Simulation summary

We ran HSE06 (relaxed in HSE06) + transition-state theory with r2SCAN prefactors on V_O defect in amorphous In-Zn oxide, In/Zn = 2/1 (mean across sites) (remark: a learned potential made the glass; not checked against measurements) and found that its log10 of the lowest-barrier hop's rate per second (charge +2, the vacancy moves, at 100 °C) is 4.1 and its log10 of the lowest-barrier hop's rate per second (charge +2, the vacancy moves, at 250 °C) is 6.6.
We ran vdW-DF2 on dicobalt hexacarbonyl tert-butylacetylene (CCTBA) on bare palladium (111) (molecularly adsorbed at 0.61 per nm²) (remark: the same calculation in r2SCAN+rVV10 missed its lab check; partly dissociated, with a bond stretched by over 18%) and found that its adsorption energy (negative if bound) is -2.21 eV.
We ran r²SCAN on a Ga atom (bonded to 5 O; 3.98 Å from the defect) at interstitial H (charge +1; as a hydroxyl; nearest metals Ga at 2.4 Å, Zn at 2.5 Å, Ga at 3.0 Å, Ga at 3.1 Å and Ga at 3.2 Å) in amorphous Ga-Zn oxide (Ga:Zn = 5:1) (remark: not checked against measurements; a learned potential made the glass; without the cell's charged background, about 0.2 eV higher per unit of positive charge; with the core hole its sign may differ) and found that its initial-state Ga 1s binding-energy shift (relative to its element's mean in the defect-free film) is 0.05 eV and its initial-state Ga 1s binding-energy shift (relative to the same atom without the defect) is 0.05 eV.
When the ligand transfer F* + AlCl(CH3)2 → Cl* + AlF(CH3)2, which hands Cl to the added Zr atom (originally bonded to 6 F; already with 2 Cl in place of as many F) on (100) surface of β-ZrF₄ with one ZrF₄ unit added (A = 1.54 nm² per surface cell) is calculated with r2SCAN+rVV10 (remark: not checked against measurements), the adsorption energy before reaction (negative if bound) is -1.75 eV, the reaction energy (from the separated reactants to the separated products) is 0.19 eV, the reaction energy (from the separated reactants to the adsorbed products, before desorption) is -0.95 eV, the desorption energy of the gaseous product is 1.14 eV and the reaction energy (from the separated reactants to the separated products, in the surface's lowest form found) is 0.07 eV.
We ran PBE0-D3(BJ)//ωB97X-D3(BJ) on gas-phase abstraction from GaF₃ by GeH₃ to form GaF₂ and GeH₃F and found that its reaction enthalpy at 298 K is -22.4 kJ/mol.
When N bound to the Mo vacancy in Mo₃Si (molybdenum silicide) (Pm3̄n) (N coordination: 1 Si + 3 Mo) is calculated with PBEsol on rescaled r2SCAN geometries (remark: not checked against measurements), the binding energy of interstitial N to the vacancy (positive if they attract, without zero-point energy) is 1.81 eV and the binding energy of interstitial N to the vacancy (positive if they attract, with zero-point energy from r2SCAN) is 1.84 eV.
When the reaction Ru(cymene)(tmm)* → Ru(tmm)* + cymene* on Ru(0001) precovered with 5.0 H per nm² (1.59 nm² cell, cymene: p-cymene, tmm: trimethylenemethane) is calculated with r2SCAN+rVV10//rev-vdW-DF2 (remark: the same calculation in rev-vdW-DF2 missed its lab check on clean surfaces' barriers; the search may have missed a lower arrangement of the layer; any barrier to entering the layer is left out; the saddle is mainly another motion than the bond's breaking), the energy of the transition state relative to the gas-phase reactant is -1.21 eV.
We ran r2SCAN on HSE06 geometries on the vacancy–tin complex (VSi–SnGe) in zinc-blende Si₀.₅Ge₀.₅ (an ordered alloy, charge 0, spin 1, about C3v symmetry, nucleus: Si with 4 Ge at 2.40 Å, 6.09 Å from the atom with the most spin, mean of 6 alike) (remark: the ground state is unsure; probably depends on the cell's size; the isotropic part lacks core polarization) and found that its isotropic ²⁹Si hyperfine coupling a is -3.50 MHz and its axial ²⁹Si hyperfine coupling b (A∥ = a + 2b) is -0.93 MHz.
When the reaction NiH(tmeda)Cl* + H* → Ni(tmeda)Cl* + H2* on Al-terminated Ni2Al3(10-11) (tmeda: tetramethylethylenediamine) is calculated with harmonic transition-state theory on rev-vdW-DF2 (remark: this method missed its lab check on barriers), the log10 of the forward rate constant in s⁻¹ (200 °C, per site at unit coverages) is -0.8, the log10 of the forward rate constant in s⁻¹ (300 °C, per site at unit coverages) is 1.7, the log10 of the forward rate constant in s⁻¹ (400 °C, per site at unit coverages) is 3.5 and the log10 of the backward rate constant in s⁻¹ (300 °C, per site at unit coverages) is 4.8.
We ran r²SCAN on Hg substituting for Al at the Σ9 (221)[1-10] symmetric tilt grain boundary in fcc Al (one Hg atom per 0.48 nm² of boundary, pulled along its normal at 0 K with the lateral lattice held, 80-site bicrystal 5.6 Å across at its narrowest with boundaries 14 Å apart, strain counted from the clean bicrystal's length, tension positive) (remark: not fully relaxed; a rearranged structure's, as it has already given way in part) and found that its normal stress (at 18.75% strain) is 4.9 GPa, its normal stress (at 19.5% strain) is 5.2 GPa, its normal stress (at 21% strain) is 5.3 GPa, its normal stress (at 24% strain) is 5.0 GPa and its normal stress (at 27% strain) is 5.3 GPa.
When the complex of Hf(CH₃O)(CH₃)₃ with Al(CH₃O)(CH₃)₂ formed when Hf(CH₃O)₂(CH₃)₂ and Al(CH₃)₃ exchange ligands in the gas phase (spin multiplicity 1) is calculated with ωB97X-D3(BJ), the Hf-O distance (bond that the reaction breaks) is 2.17 Å, the Hf-O Mayer bond order (bond that the reaction breaks) is 0.49, the Al-C distance (bond that the reaction breaks) is 4.42 Å, the Al-C Mayer bond order (bond that the reaction breaks) is 0.00, the Hf-C distance (bond that the reaction forms) is 2.22 Å and the Hf-C Mayer bond order (bond that the reaction forms) is 1.04.
When wurtzite Al0.75Sc0.25N with Ca on 4.17% of the cation sites and O on 4.17% of the anion sites (stress-free, one quasi-random Al34Sc12Ca2N46O2 cell, lowest unconstrained path found for polarization reversal in 48 formula units) is calculated with PBEsol (remark: not checked against measurements), the switching barrier is 65.4 meV per formula unit.
We ran ωB97M-V/SMD//B3LYP-D4 on the aqueous oxidation of the Ge-Ge bond of Ge(OGeH3)(GeH3)2-GeH3 (a cluster model of germanium under its native oxide) by HO2⁻ (with 3 extra water molecules treated explicitly, 1 mol L⁻¹ etchant, oxidation via a multistep mechanism) (remark: this method missed its lab check; ωB97M-V's barriers for Ge and SiGe are far above those from measured etch rates) and found that its gas-phase electronic part of the Gibbs energy barrier at 25 °C is -66.9 kJ/mol, its continuum solvation part of the Gibbs energy barrier at 25 °C is 85.6 kJ/mol, its zero-point part of the Gibbs energy barrier at 25 °C is 4.5 kJ/mol, its thermal enthalpy part of the Gibbs energy barrier at 25 °C is 0.5 kJ/mol and its entropic (-TΔS) part of the Gibbs energy barrier at 25 °C is 56.4 kJ/mol.
We ran PBEsol on chemical (antisite) disorder in Al₃V intermetallic (I4/mmm) (D0₂₂, long-range order parameter S = 0.75 (S = 1 fully ordered, S = 0 random), ferromagnetic starting moments) and found that its density of states at the Fermi level is 0.48 states/(eV atom) and its energy above the perfect crystal is 0.111 eV/atom.
When the hydrogen–zinc complex (Hᵢ–Zn_{In}) in cubic In₂O₃ (energetically preferred configuration in each charge state) is calculated with HSE06 (remark: the supercell may bias an open shell's anisotropy; not checked against measurements), the lowest principal value of the elastic dipole (positive if it expands the crystal) (charge +1, Fermi level at the valence band top) is -1.8 eV, the middle principal value of the elastic dipole (positive if it expands the crystal) (charge +1, Fermi level at the valence band top) is 0.3 eV and the highest principal value of the elastic dipole (positive if it expands the crystal) (charge +1, Fermi level at the valence band top) is 3.6 eV.
When thermal ALD of TiSi on Si-terminated TiSi(210) (axes b < c < a) from TiI4, then Si2Cl6, then H2 (doses: 10 Pa for 2 s then 100 Pa for 10 s then 100 Pa for 10 s, with 5 s purges) is calculated with a mean-field microkinetic model on optB88-vdW//rev-vdW-DF2 (worse than guessing on published processes) (remark: this model missed its lab check; some by-products' volatility is assumed; no growth of TiSi, with solid TiCl3 favoured; that may be false, as this functional puts deposition too far uphill), the net Si growth per cycle (100 °C) is 0.00 atoms/nm² and the net Ti growth per cycle (100 °C) is 0.00 atoms/nm².
When the reaction Ti(CH3)(Cp)* → Ti(Cp)* + CH3* on Si/Ti-terminated C54-TiSi2(131) (axes a < b < c) is calculated with RPBE//rev-vdW-DF2 (remark: this method puts whole depositions too far uphill), the reaction energy (each species adsorbed separately) is 0.54 eV.
We ran r2SCAN+rVV10 on a neutral Sn atom on C's site in bare diamond(001)-2×1 (lateral cell area of 1.01 nm²) (remark: this method missed its lab check; includes a rearrangement of the surface; its electronic state is in doubt; other bonds change too) and found that its segregation energy from the ninth atomic layer to the second atomic layer (negative if favourable) is -9.95 eV.
We ran rev-vdW-DF2 on the reaction Ir(hfac)(CO)2* + O* → Ir(CO)2* + CF3C(O)2CHC(CF3)O* on Ir(100) (hfac: hexafluoroacetylacetonate) (remark: this method missed its lab check; only an estimate, as no saddle converged) and found that its activation barrier from the separately adsorbed reactants is 1.57 eV.
We ran HSE06 on Co on Y's site in cubic Y2O3 (Ia-3) (on the Y site with 6 O neighbours at a mean 2.28 Å, net spin 4 μB at charge 0 and 3 μB at charge -1) and found that its transition level above valence band (0/-1) is 2.07 eV and its transition level below conduction band (0/-1) is 3.59 eV.
When a bilayer of SnSSe (Se-Sn-S from the bottom) on GaSe in AbbA AcB stacking (sites lettered from the bottom, anions in capitals, strained to a common lattice) is calculated with rev-vdW-DF2 (remark: not checked against measurements), the electrostatic potential step (vacuum above minus below) is -390.3 mV.
When randomly distributed substitutional Ag on Cu sites in Cu (Fm3̄m) (mean over directions with stationary atoms, 5.8 defects for every 100 sites of the host lattice) is calculated with LDA + Kubo-Greenwood on PBEsol geometries, the residual resistivity is 0.50 μΩ cm and the residual resistivity per defect concentration is 0.087 μΩ cm per % of sites.
We ran harmonic transition-state theory on rev-vdW-DF2 on the reaction W(Cp)* + O* → W(cyclo[CCHCHCHCH])* + OH* on W(110) (remark: this method missed its lab check on barriers; an adsorbate's ring lies on the surface, and has nearly left its metal) and found that its log10 of the backward rate constant in s⁻¹ (300 °C, per site at unit coverages) is 8.9.
We ran PBEsol ΔSCF on r2SCAN geometries on platinum incorporated on the magnesium sublattice (PtMg) in MgO (magnesium oxide) (charge -2, atom: Pt with 4 O at 2.03 to 2.56 Å and 5 Mg at 2.34 to 2.60 Å, part of the defect) (remark: such values missed their lab check, which had only other elements) and found that its core-level Pt 4f binding-energy shift (relative to Pt on Mg's site at charge +2) is -6.89 eV.